| Compound | Symmetry | Theory | Result |
|---|---|---|---|
| Mg3MnRh4 | Pmmm, no. 47 | r2SCAN meta-GGA | TDDFT absorption depth at 30.4 nm 19.7 nm; TDDFT absorption depth at 58.4 nm 8.4 nm; TDDFT reflectance at 30.4 nm 0.62 %; TDDFT reflectance at 58.4 nm 9.22 % |
| LaNi4Cu | P-6m2, no. 187 | r2SCAN meta-GGA | TDDFT absorption depth at 30.4 nm 19.2 nm; TDDFT absorption depth at 58.4 nm 8.0 nm; TDDFT reflectance at 30.4 nm 1.17 %; TDDFT reflectance at 58.4 nm 8 % |
| Ag6OsCl12 | R-3, no. 148 | r2SCAN meta-GGA | TDDFT absorption depth at 30.4 nm 31.9 nm; TDDFT absorption depth at 58.4 nm 10.3 nm; TDDFT reflectance at 30.4 nm 0.44 %; TDDFT reflectance at 58.4 nm 7.8 %; absorption length ratio L_abs(30.4 nm)/L_abs(58.4 nm) 3.1 |
| ordered Sn0.5Si0.5 | F-43m, no. 216 | r2SCAN meta-GGA | TDDFT absorption depth at 30.4 nm 49.9 nm; TDDFT absorption depth at 58.4 nm 206.2 nm; TDDFT reflectance at 30.4 nm 0.07 %; TDDFT reflectance at 58.4 nm 1.2 % |
| full-Heusler Ni2MnSb | - | r2SCAN meta-GGA | TDDFT absorption depth at 30.4 nm 18.5 nm; TDDFT absorption depth at 58.4 nm 14.5 nm; TDDFT reflectance at 30.4 nm 0.47 %; TDDFT reflectance at 58.4 nm 6.5 % |
| VO2(B) | C2/m | r2SCAN meta-GGA | TDDFT absorption depth at 30.4 nm 18.1 nm; TDDFT absorption depth at 58.4 nm 8.9 nm; TDDFT reflectance at 30.4 nm 0.50 %; TDDFT reflectance at 58.4 nm 6.3 % |
| Mn6Zn2CN | P4/mmm, no. 123 | r2SCAN meta-GGA | TDDFT absorption depth at 30.4 nm 21.6 nm; TDDFT absorption depth at 58.4 nm 9.9 nm; TDDFT reflectance at 30.4 nm 0.47 %; TDDFT reflectance at 58.4 nm 7.9 % |
| LiBa2RuO6 | Fm-3m, no. 225 | r2SCAN meta-GGA | TDDFT absorption depth at 30.4 nm 20.2 nm; TDDFT absorption depth at 58.4 nm 4.5 nm; TDDFT reflectance at 30.4 nm 1.38 %; TDDFT reflectance at 58.4 nm 17.8 % |
| Sr4Ru3O12 | Pmn21 | r2SCAN meta-GGA | TDDFT absorption depth at 30.4 nm 15.0 nm; TDDFT absorption depth at 58.4 nm 8.6 nm; TDDFT reflectance at 30.4 nm 2.01 %; TDDFT reflectance at 58.4 nm 6.4 % |
| Ni2GaS3 | Cc | r2SCAN meta-GGA | TDDFT absorption depth at 30.4 nm 51.0 nm; TDDFT absorption depth at 58.4 nm 13.6 nm; TDDFT reflectance at 30.4 nm 0.28 %; TDDFT reflectance at 58.4 nm 10.2 % |
| AgHg2AlS4 | I-42m | r2SCAN meta-GGA | TDDFT absorption depth at 30.4 nm 25.4 nm; TDDFT absorption depth at 58.4 nm 16.0 nm; TDDFT reflectance at 30.4 nm 0.34 %; TDDFT reflectance at 58.4 nm 4.8 % |
| Fe8Si | I4/mmm, no. 139 | r2SCAN meta-GGA | TDDFT absorption depth at 30.4 nm 21.8 nm; TDDFT absorption depth at 58.4 nm 9.0 nm; TDDFT reflectance at 30.4 nm 0.62 %; TDDFT reflectance at 58.4 nm 12.5 % |
| ErAuAl4Ge2 | R-3m, no. 166 | r2SCAN meta-GGA | TDDFT absorption depth at 30.4 nm 23.1 nm; TDDFT absorption depth at 58.4 nm 46.6 nm; TDDFT reflectance at 30.4 nm 0.49 %; TDDFT reflectance at 58.4 nm 2.4 % |
| SrMnS2 | Pnma, no. 62 | r2SCAN meta-GGA | TDDFT absorption depth at 30.4 nm 48.0 nm; TDDFT absorption depth at 58.4 nm 16.7 nm; TDDFT reflectance at 30.4 nm 0.51 %; TDDFT reflectance at 58.4 nm 3 % |
| Cs2MnFe(CN)6 | Fm-3m | r2SCAN meta-GGA | TDDFT absorption depth at 30.4 nm 32.5 nm; TDDFT absorption depth at 58.4 nm 13.7 nm; TDDFT reflectance at 30.4 nm 0.40 %; TDDFT reflectance at 58.4 nm 5.7 % |